First-principles data

crystal, case, theory, d_NN(Zr–C) at q = 0 [Å], zirconium displacement from the lattice site in the 0 charge state [Å]
zinc blende SiC, zirconium replacing silicon, HSE06, 2.10, 0.01